Calculated properties

With r2SCAN+rVV10 on r2SCAN geometries, we obtain for an extra Ru atom in amorphous In2O3 (Fermi level at mid-gap) (remark: not checked against measurements; a learned potential made the glass; charge or spin leaves the guest in some cells; an electronic state is unsure) a stable charge state q of 4 e. With ωB97M(2) with measured sublimation enthalpies and rev-vdW-DF2's formation energy of the solid, we obtain for the reaction Ti(CH3)Cl3(g) + 9/2 [Al(CH3)2Cl]2(g) → Al3Ti(s) + 6 Al(CH3)Cl2(g) + 13 CH3(g) (remark: the same calculation in ωB97M-V missed its lab check) a reaction enthalpy at 298 K of 27.59 eV. With RPBE, we obtain for the Ir adatom on fcc Ir(111) (bulk-truncated surface) (remark: not checked against measurements) an energy of formation, E$_f$, measured from the bulk of 1.62 eV. Calculations on HfCl4 adsorbed on a full inhibitor layer of (dimethylamino)trimethylsilane (bound by SiMe3(NMe2) → SiC5H14N* + ½ H2; 2.0 per nm²), less one molecule per cell, on bare W(110) slab (1.48 nm² periodic slab model) with rev-vdW-DF2//r2SCAN+rVV10 (remark: not checked against measurements) yield an E$_{ads}$ of the molecule (negative = bound) of -3.30 eV.